Calculations on a freestanding 3.1 nm (111) film of Si2 Ti1 in Fddd, No. 70 (50-atomic-layer slab, Si termination on both sides, each truncated 0.28 Å above the underlying Si layer, axes chosen so that a < b < c) with r2SCAN meta-GGA (remark: partly reconstructed from the ideal cut) yield a relaxed interlayer spacing d_1,2 (layers numbered from the top) of 0.343 angstrom, a relaxed interlayer spacing d_2,3 (layers numbered from the top) of 1.026 angstrom and a relaxed interlayer spacing d_3,4 (layers numbered from the top) of 0.137 angstrom.

With r2SCAN meta-GGA, we obtain for a free-standing 2.33 nm thick (110) film of OsAl in Pm-3m (11 atomic layers) a relaxed interlayer spacing d_1,2 (layers numbered from the top) of 2.118 angstrom, a relaxed interlayer spacing d_2,3 (layers numbered from the top) of 2.106 angstrom and a relaxed interlayer spacing d_3,4 (layers numbered from the top) of 2.121 angstrom.